Calculated properties

When MnBeGeSiAs4 in I-4 is calculated with rSCAN, the net moment is 0.62 μB/atom.
When MnNi3 in R-3m is calculated with HSE12, the net moment is 1.49 μB/atom. When MnNi3 (Cu3Au type, Pm-3m) is measured, the saturation moment per atom is 1.1 μB (0 K, ordered state).